Computed values

1. bare Cu(111) surface, RuO4 adsorbed on a full inhibitor layer of acetylacetone (enol) (bound by Hacac → C5H7O2* + ½ H2; 2.7 per nm²), A = 1.48 nm² per cell: transition-state theory on rev-vdW-DF2//r²SCAN+rVV10 (remark: not checked against measurements; the inhibitors move aside, over an unknown barrier; with estimated vibrations) activation energy of non-dissociative desorption at 250 °C (Arrhenius) 2.94 eV, log10 of the molecular desorption rate constant in s⁻¹ at 150 °C -18.0, log10 of the molecular desorption rate constant in s⁻¹ at 250 °C -11.3, log10 of the molecular desorption rate constant in s⁻¹ at 350 °C -6.7
2. amorphous Al2O3 surface bearing 7.2 OH groups per nm², Mo(C6H6)2 adsorbed on a full inhibitor layer of bis(dimethylamino)dimethylsilane (bound by SiMe2(NMe2)2 + H* → SiC4H12N* + C2H7N; 1.8 per nm²), less one molecule per cell,, A = 1.11 nm² per cell: transition-state theory on HSE06-D3(BJ)//r²SCAN+rVV10 (remark: not checked against measurements; a structure isn't fully relaxed; one patch of a glass that a learned potential made; the slab has a lower form; with estimated vibrations) activation energy of non-dissociative desorption at 250 °C (Arrhenius) 1.03 eV, log10 of the molecular desorption rate constant in s⁻¹ at 150 °C 4.1, log10 of the molecular desorption rate constant in s⁻¹ at 250 °C 6.5, log10 of the molecular desorption rate constant in s⁻¹ at 350 °C 8.1
3. bare Ru(0001) surface, trimethylaluminium adsorbed on a full inhibitor layer of (dimethylamino)trimethylsilane (bound by SiMe3(NMe2) → SiC5H14N* + ½ H2; 1.9 per nm²), A = 1.57 nm² per cell: transition-state theory on optB88-vdW//r²SCAN+rVV10 (remark: not checked against measurements; the inhibitors move aside, over an unknown barrier; with estimated vibrations) activation energy of non-dissociative desorption at 250 °C (Arrhenius) 0.83 eV, log10 of the molecular desorption rate constant in s⁻¹ at 150 °C 8.6, log10 of the molecular desorption rate constant in s⁻¹ at 250 °C 10.5, log10 of the molecular desorption rate constant in s⁻¹ at 350 °C 11.8
4. amorphous HfO2 surface bearing 6.7 OH groups per nm², (cyclopentadienyl)tris(dimethylamido)hafnium adsorbed on a full inhibitor layer of (dimethylamino)trimethylsilane (bound by SiMe3(NMe2) + H* → SiC3H9* + C2H7N; 2.5 per nm²), less one molecule per cell,, A = 1.19 nm² per cell: transition-state theory on HSE06-D3(BJ)//r²SCAN+rVV10 (remark: not checked against measurements; one patch of a glass that a learned potential made; with estimated vibrations) activation energy of non-dissociative desorption at 250 °C (Arrhenius) 1.20 eV, log10 of the molecular desorption rate constant in s⁻¹ at 150 °C 4.8, log10 of the molecular desorption rate constant in s⁻¹ at 250 °C 7.5, log10 of the molecular desorption rate constant in s⁻¹ at 350 °C 9.4
5. bare Co(0001), HfCl4 adsorbed, 0.84 nm² cell: transition-state theory on r²SCAN+rVV10 activation energy of non-dissociative desorption at 250 °C (Arrhenius) 2.09 eV, log10 of the frequency factor for molecular desorption in s⁻¹ at 250 °C 16.7, log10 of the molecular desorption rate constant in s⁻¹ at 150 °C -8.2, log10 of the molecular desorption rate constant in s⁻¹ at 250 °C -3.4, log10 of the molecular desorption rate constant in s⁻¹ at 350 °C -0.2, log10 of the molecular desorption rate constant in s⁻¹ at 450 °C 2.1
6. amorphous SiO2 with 4.1 OH per nm², butylsilane adsorbed, 1.45 nm² cell: transition-state theory on ωB97M-V//r²SCAN+rVV10 (remark: not checked against measurements; one patch of a glass that a learned potential made; the slab has a lower form) activation energy of non-dissociative desorption at 250 °C (Arrhenius) 0.66 eV, log10 of the molecular desorption rate constant in s⁻¹ at 150 °C 9.5, log10 of the molecular desorption rate constant in s⁻¹ at 250 °C 11.0, log10 of the molecular desorption rate constant in s⁻¹ at 350 °C 12.0, log10 of the molecular desorption rate constant in s⁻¹ at 450 °C 12.7
7. bare Mo(110) surface, tricarbonyl(trimethylenemethane)ruthenium adsorbed on a full inhibitor layer of acetylacetone (enol) (bound by Hacac → C5H7O2* + ½ H2; 3.3 per nm²), less one molecule per cell,, A = 1.54 nm² per cell: transition-state theory on r²SCAN+rVV10 (remark: not checked against measurements; it binds more strongly between the inhibitors; rates may be too high at low temperature; with estimated vibrations) activation energy of non-dissociative desorption at 250 °C (Arrhenius) 0.83 eV, log10 of the frequency factor for molecular desorption in s⁻¹ at 250 °C 20.0, log10 of the molecular desorption rate constant in s⁻¹ at 150 °C 10.1, log10 of the molecular desorption rate constant in s⁻¹ at 250 °C 12.0
8. bare W(110), TaCl5 adsorbed on a full inhibitor layer of butanethiol (bound by BuSH → C4H9* + S* + ½ H2; 2.7 per nm²), less one molecule per cell,, 1.48 nm² cell: transition-state theory on rev-vdW-DF2//r²SCAN+rVV10 (remark: not checked against measurements; with estimated vibrations) activation energy of non-dissociative desorption at 400 °C (Arrhenius) 2.94 eV, log10 of the molecular desorption rate constant in s⁻¹ at 250 °C -10.5, log10 of the molecular desorption rate constant in s⁻¹ at 400 °C -4.2, log10 of the molecular desorption rate constant in s⁻¹ at 550 °C -0.2
9. clean TiN(100), bis(tert-butylimido)bis(dimethylamido)molybdenum adsorbed on a full inhibitor layer of acetylacetone (enol) (bound by Hacac → C5H7O2* + ½ H2; 3.4 per nm²), A = 1.78 nm² per cell: transition-state theory on optB88-vdW//r²SCAN+rVV10 (remark: not checked against measurements; its electronic state is in doubt; with estimated vibrations) activation energy of non-dissociative desorption at 250 °C (Arrhenius) 0.94 eV, log10 of the molecular desorption rate constant in s⁻¹ at 150 °C 8.5, log10 of the molecular desorption rate constant in s⁻¹ at 250 °C 10.7, log10 of the molecular desorption rate constant in s⁻¹ at 350 °C 12.1
10. hydroxylated ZrO2(-111) in the monoclinic phase, with 4.5 bridging OH/nm², tricarbonyl(trimethylenemethane)ruthenium adsorbed, A = 1.33 nm² per cell: transition-state theory on r²SCAN+rVV10 (remark: not checked against measurements) activation energy of non-dissociative desorption at 250 °C (Arrhenius) 0.67 eV, log10 of the frequency factor for molecular desorption in s⁻¹ at 250 °C 17.4, log10 of the molecular desorption rate constant in s⁻¹ at 150 °C 9.4, log10 of the molecular desorption rate constant in s⁻¹ at 250 °C 11.0, log10 of the molecular desorption rate constant in s⁻¹ at 350 °C 12.0, log10 of the molecular desorption rate constant in s⁻¹ at 450 °C 12.7
11. amorphous TiO2 with 4.1 OH per nm², tris(acetylacetonato)ruthenium adsorbed, 1.46 nm² cell: transition-state theory on rev-vdW-DF2//r²SCAN+rVV10 (remark: not checked against measurements; a lower, reacted state exists; one patch of a glass that a learned potential made) activation energy of non-dissociative desorption at 250 °C (Arrhenius) 1.12 eV, log10 of the molecular desorption rate constant in s⁻¹ at 150 °C 7.1, log10 of the molecular desorption rate constant in s⁻¹ at 250 °C 9.6, log10 of the molecular desorption rate constant in s⁻¹ at 350 °C 11.4, log10 of the molecular desorption rate constant in s⁻¹ at 450 °C 12.6
12. Cu2O(100) model of the Cu native oxide, with 5.6 bridging OH sites per nm², tricarbonyl(trimethylenemethane)ruthenium adsorbed on a full inhibitor layer of acetylacetone (enol) (bound by Hacac + OH* → C5H7O2* + H2O; 2.8 per nm²), less one molecule per cell,, A = 1.43 nm² per cell: transition-state theory on HSE06-D3(BJ)//r²SCAN+rVV10 (remark: not checked against measurements; with estimated vibrations) activation energy of non-dissociative desorption at 250 °C (Arrhenius) 0.59 eV, log10 of the molecular desorption rate constant in s⁻¹ at 150 °C 10.5, log10 of the molecular desorption rate constant in s⁻¹ at 250 °C 11.8, log10 of the molecular desorption rate constant in s⁻¹ at 350 °C 12.7
13. bare Ir(111) surface, aniline adsorbed, A = 1.02 nm² per cell: transition-state theory on optB88-vdW//r²SCAN+rVV10 (remark: not checked against measurements) activation energy of non-dissociative desorption at 250 °C (Arrhenius) 2.10 eV, log10 of the molecular desorption rate constant in s⁻¹ at 150 °C -4.5, log10 of the molecular desorption rate constant in s⁻¹ at 250 °C 0.3, log10 of the molecular desorption rate constant in s⁻¹ at 350 °C 3.6, log10 of the molecular desorption rate constant in s⁻¹ at 450 °C 5.9
14. amorphous WO3 with 4.1 OH/nm² (model of the native oxide on W), acetic acid adsorbed, A = 1.46 nm² per cell: transition-state theory on optB88-vdW//r²SCAN+rVV10 (remark: not checked against measurements; one patch of a glass that a learned potential made) activation energy of non-dissociative desorption at 250 °C (Arrhenius) 1.10 eV, log10 of the molecular desorption rate constant in s⁻¹ at 150 °C 4.6, log10 of the molecular desorption rate constant in s⁻¹ at 250 °C 7.1, log10 of the molecular desorption rate constant in s⁻¹ at 350 °C 8.8, log10 of the molecular desorption rate constant in s⁻¹ at 450 °C 10.0
15. amorphous Ta2O5 surface bearing 4.7 OH groups per nm², tricarbonyl(trimethylenemethane)ruthenium adsorbed on a full inhibitor layer of ethanol (bound by EtOH + OH* → C2H5O* + H2O; 4.7 per nm²), less one molecule per cell,, A = 1.27 nm² per cell: transition-state theory on ωB97M-V//r²SCAN+rVV10 (remark: not checked against measurements; one patch of a glass that a learned potential made; the slab has a lower form; with estimated vibrations) activation energy of non-dissociative desorption at 250 °C (Arrhenius) 0.60 eV, log10 of the molecular desorption rate constant in s⁻¹ at 150 °C 10.3, log10 of the molecular desorption rate constant in s⁻¹ at 250 °C 11.7, log10 of the molecular desorption rate constant in s⁻¹ at 350 °C 12.7
16. AlN(0001) with 3/4 ML NH2 and 1/4 ML NH3 on the top-layer Al atoms, (1,3-cyclohexadiene)(p-cymene)ruthenium adsorbed, A = 1.00 nm² per cell: transition-state theory on rev-vdW-DF2//r²SCAN+rVV10 (remark: not checked against measurements; crowded by its periodic images; the polar slab has an unscreened field) activation energy of non-dissociative desorption at 250 °C (Arrhenius) 0.68 eV, log10 of the molecular desorption rate constant in s⁻¹ at 150 °C 9.8, log10 of the molecular desorption rate constant in s⁻¹ at 250 °C 11.3, log10 of the molecular desorption rate constant in s⁻¹ at 350 °C 12.4, log10 of the molecular desorption rate constant in s⁻¹ at 450 °C 13.1
17. amorphous Si3N4 with 4.3 F and 4.3 NH per nm², tricarbonyl(trimethylenemethane)ruthenium adsorbed, 1.16 nm² cell: transition-state theory on r²SCAN+rVV10 (remark: not checked against measurements; one patch of a glass that a learned potential made; the slab has a lower form) activation energy of non-dissociative desorption at 250 °C (Arrhenius) 0.56 eV, log10 of the frequency factor for molecular desorption in s⁻¹ at 250 °C 17.1, log10 of the molecular desorption rate constant in s⁻¹ at 150 °C 10.4, log10 of the molecular desorption rate constant in s⁻¹ at 250 °C 11.7, log10 of the molecular desorption rate constant in s⁻¹ at 350 °C 12.5, log10 of the molecular desorption rate constant in s⁻¹ at 450 °C 13.1